Calculated properties

## tetragonal MnRhGa2 [P4/mmm]
DFT-r2SCAN results
average atomic basin volume of manganese from Bader analysis: 11.4 Å^3
average atomic basin volume of rhodium from Bader analysis: 17.7 Å^3
average atomic basin volume of gallium from Bader analysis: 13.3 Å^3

## rhombohedral SrLa2Ir [R-3m]
DFT-r2SCAN results
average atomic basin volume of strontium from Bader analysis: 52.1 Å^3
average atomic basin volume of lanthanum from Bader analysis: 36.8 Å^3
average atomic basin volume of iridium from Bader analysis: 35.8 Å^3

## Cu8TeS4 [Cm]
DFT-r2SCAN results
average atomic basin volume of copper from Bader analysis: 13.6 Å^3
average atomic basin volume of tellurium from Bader analysis: 33.6 Å^3
average atomic basin volume of sulfur from Bader analysis: 22.8 Å^3

## orthorhombic Sr7SnN6 [Pbcn]
DFT-r2SCAN results
average atomic basin volume of strontium from Bader analysis: 19.1 Å^3
average atomic basin volume of tin from Bader analysis: 15.1 Å^3
average atomic basin volume of nitrogen from Bader analysis: 21.1 Å^3

## orthorhombic Ca6P3F [Cmc2_1]
r2SCAN+rVV10 results
average atomic basin volume of calcium from Bader analysis: 16.7 Å^3
average atomic basin volume of phosphorus from Bader analysis: 46.9 Å^3
average atomic basin volume of fluorine from Bader analysis: 17.2 Å^3

## hexagonal Fe3RhIr3 [P6_3/m]
DFT-r2SCAN results
average atomic basin volume of iron from Bader analysis: 10.0 Å^3
average atomic basin volume of rhodium from Bader analysis: 15.6 Å^3
average atomic basin volume of iridium from Bader analysis: 16.1 Å^3

## monoclinic NiRuSb4 [P2/m]
DFT-r2SCAN results
average atomic basin volume of nickel from Bader analysis: 13.8 Å^3
average atomic basin volume of ruthenium from Bader analysis: 18.6 Å^3
average atomic basin volume of antimony from Bader analysis: 24.0 Å^3

## tetragonal Ba2CuAu3As4 [P-4m2]
DFT-r2SCAN results
average atomic basin volume of barium from Bader analysis: 25.2 Å^3
average atomic basin volume of copper from Bader analysis: 15.9 Å^3
average atomic basin volume of gold from Bader analysis: 23.5 Å^3
average atomic basin volume of arsenic from Bader analysis: 22.1 Å^3

## Rb3KPo2 [P-4m2]
r2SCAN+rVV10 results
average atomic basin volume of rubidium from Bader analysis: 33.9 Å^3
average atomic basin volume of potassium from Bader analysis: 27.2 Å^3
average atomic basin volume of polonium from Bader analysis: 76.9 Å^3

## triclinic Fe5V(PO4)6 [P1]
r2SCAN+U results
average atomic basin volume of iron from Bader analysis: 8.4 Å^3
average atomic basin volume of vanadium from Bader analysis: 6.8 Å^3
average atomic basin volume of phosphorus from Bader analysis: 2.8 Å^3
average atomic basin volume of oxygen from Bader analysis: 15.0 Å^3

## orthorhombic BaSr3Ir [Cmcm]
r2SCAN+rVV10 results
average atomic basin volume of barium from Bader analysis: 44.8 Å^3
average atomic basin volume of strontium from Bader analysis: 42.8 Å^3
average atomic basin volume of iridium from Bader analysis: 54.7 Å^3

## monoclinic BaCa2Ga2 [C2/m]
DFT-r2SCAN results
average atomic basin volume of barium from Bader analysis: 35.6 Å^3
average atomic basin volume of calcium from Bader analysis: 26.2 Å^3
average atomic basin volume of gallium from Bader analysis: 41.9 Å^3

## hexagonal Gd2O3
DFT-r2SCAN results
average atomic basin volume of gadolinium from Bader analysis: 14.6 Å^3
average atomic basin volume of oxygen from Bader analysis: 13.9 Å^3

## monoclinic InBrCl4 [C2/c]
r2SCAN+rVV10 results
average atomic basin volume of indium from Bader analysis: 13.6 Å^3
average atomic basin volume of bromine from Bader analysis: 34.2 Å^3
average atomic basin volume of chlorine from Bader analysis: 30.1 Å^3

## Sr2Zr2Sb2OF2 [I4/mmm]
DFT-r2SCAN results
average atomic basin volume of strontium from Bader analysis: 18.5 Å^3
average atomic basin volume of zirconium from Bader analysis: 14.9 Å^3
average atomic basin volume of antimony from Bader analysis: 42.1 Å^3
average atomic basin volume of oxygen from Bader analysis: 13.4 Å^3
average atomic basin volume of fluorine from Bader analysis: 14.8 Å^3

## tetragonal PdCu4Al5 [P4/mmm]
DFT-r2SCAN results
average atomic basin volume of palladium from Bader analysis: 22.1 Å^3
average atomic basin volume of copper from Bader analysis: 17.6 Å^3
average atomic basin volume of aluminum from Bader analysis: 7.9 Å^3

## monoclinic Cu2Al2Se3S [C2]
DFT-r2SCAN results
average atomic basin volume of copper from Bader analysis: 14.9 Å^3
average atomic basin volume of aluminum from Bader analysis: 6.1 Å^3
average atomic basin volume of selenium from Bader analysis: 32.0 Å^3
average atomic basin volume of sulfur from Bader analysis: 28.0 Å^3

## hexagonal Ca5Ir3O12 [P-62m]
DFT-r2SCAN results
average atomic basin volume of calcium from Bader analysis: 11.3 Å^3
average atomic basin volume of iridium from Bader analysis: 12.4 Å^3
average atomic basin volume of oxygen from Bader analysis: 12.6 Å^3

## rhombohedral LiSrSeCl [R-3m]
r2SCAN+rVV10 results
average atomic basin volume of lithium from Bader analysis: 4.0 Å^3
average atomic basin volume of strontium from Bader analysis: 18.9 Å^3
average atomic basin volume of selenium from Bader analysis: 45.1 Å^3
average atomic basin volume of chlorine from Bader analysis: 33.1 Å^3

## tetragonal Sr2IrPt3Sn4 [P-4m2]
DFT-r2SCAN results
average atomic basin volume of strontium from Bader analysis: 18.9 Å^3
average atomic basin volume of iridium from Bader analysis: 25.5 Å^3
average atomic basin volume of platinum from Bader analysis: 27.2 Å^3
average atomic basin volume of tin from Bader analysis: 20.8 Å^3

## tetragonal Zr2TaMo [P4mm]
DFT-r2SCAN results
average atomic basin volume of zirconium from Bader analysis: 19.0 Å^3
average atomic basin volume of tantalum from Bader analysis: 20.2 Å^3
average atomic basin volume of molybdenum from Bader analysis: 20.9 Å^3

## tetragonal P4N4Br8 [P4_2/n]
r2SCAN+rVV10 results
average atomic basin volume of phosphorus from Bader analysis: 6.6 Å^3
average atomic basin volume of nitrogen from Bader analysis: 18.7 Å^3
average atomic basin volume of bromine from Bader analysis: 35.5 Å^3

## orthorhombic Cs3Na2Cl5 [Immm]
r2SCAN+rVV10 results
average atomic basin volume of cesium from Bader analysis: 35.6 Å^3
average atomic basin volume of sodium from Bader analysis: 9.7 Å^3
average atomic basin volume of chlorine from Bader analysis: 35.9 Å^3

## triclinic C12H11NO4 [P-1]
r2SCAN+rVV10 results
average atomic basin volume of carbon from Bader analysis: 8.8 Å^3
average atomic basin volume of hydrogen from Bader analysis: 6.4 Å^3
average atomic basin volume of oxygen from Bader analysis: 16.6 Å^3
average atomic basin volume of nitrogen from Bader analysis: 10.9 Å^3

## monoclinic YAgSnTe3 [P2_1/m]
r2SCAN+rVV10 results
average atomic basin volume of silver from Bader analysis: 20.5 Å^3
average atomic basin volume of yttrium from Bader analysis: 16.3 Å^3
average atomic basin volume of tin from Bader analysis: 25.6 Å^3
average atomic basin volume of tellurium from Bader analysis: 39.2 Å^3

## cubic K2ZnNiF6 [Fm-3m]
r2SCAN+U results
average atomic basin volume of potassium from Bader analysis: 17.4 Å^3
average atomic basin volume of zinc from Bader analysis: 8.2 Å^3
average atomic basin volume of nickel from Bader analysis: 8.5 Å^3
average atomic basin volume of fluorine from Bader analysis: 13.2 Å^3

## C26H22N4O4 [P-1]
r2SCAN+rVV10 results
average atomic basin volume of carbon from Bader analysis: 10.2 Å^3
average atomic basin volume of hydrogen from Bader analysis: 6.0 Å^3
average atomic basin volume of oxygen from Bader analysis: 18.0 Å^3
average atomic basin volume of nitrogen from Bader analysis: 14.4 Å^3

## orthorhombic LaMn6Al6 [Imm2]
DFT-r2SCAN results
average atomic basin volume of lanthanum from Bader analysis: 21.2 Å^3
average atomic basin volume of manganese from Bader analysis: 16.5 Å^3
average atomic basin volume of aluminum from Bader analysis: 15.3 Å^3

## orthorhombic ScTi2Pt2In3 [Amm2]
DFT-r2SCAN results
average atomic basin volume of scandium from Bader analysis: 10.8 Å^3
average atomic basin volume of titanium from Bader analysis: 11.1 Å^3
average atomic basin volume of platinum from Bader analysis: 24.5 Å^3
average atomic basin volume of indium from Bader analysis: 22.8 Å^3

## Ba2CaPd4In3 [P-4m2]
DFT-r2SCAN results
average atomic basin volume of barium from Bader analysis: 28.0 Å^3
average atomic basin volume of calcium from Bader analysis: 14.9 Å^3
average atomic basin volume of palladium from Bader analysis: 27.8 Å^3
average atomic basin volume of indium from Bader analysis: 24.7 Å^3

## monoclinic YAg2O4 [C2/c]
DFT-r2SCAN results
average atomic basin volume of silver from Bader analysis: 14.2 Å^3
average atomic basin volume of yttrium from Bader analysis: 12.1 Å^3
average atomic basin volume of oxygen from Bader analysis: 11.9 Å^3

## tetragonal RaZnAm2O5 [I4/mcm]
DFT-r2SCAN results
average atomic basin volume of radium from Bader analysis: 24.6 Å^3
average atomic basin volume of zinc from Bader analysis: 10.5 Å^3
average atomic basin volume of americium from Bader analysis: 16.9 Å^3
average atomic basin volume of oxygen from Bader analysis: 13.0 Å^3